First-principles data

At the r2SCAN+rVV10 level, initially clean Si(100)-p(2×2) with buckled dimers after adsorption of 10.2 Cl atoms per nm² (surface area of 1.18 nm² per cell) (remark: a rebuilt layer, which a real surface needn't reach) shows a mean Bader charge per added chlorine atom bonded to 1 Si of -0.76 e and a mean Cl-Si bond length for added Cl bonded to 1 Si of 2.056 Å.